DFT results

amorphous InGaZnO4 (cooled at 3 K/ps), Ga atom (bonded to 4 O; 2.53 Å from the defect) at interstitial H (charge -1; as a hydroxyl; nearest metals Ga at 2.4 Å, Zn at 2.5 Å, Ga at 2.5 Å, Zn at 2.7 Å and Zn at 2.8 Å) by LAK on r2SCAN geometries (remark: such values missed their lab check; a learned potential made the glass; it may ionize in a larger cell; metals trap two of the electrons, and in HSE06 such forms are almost never as stable as charge +1; includes a lasting rearrangement of the glass) → C_Q (e²qQ/h) of ⁷¹Ga -18.1 MHz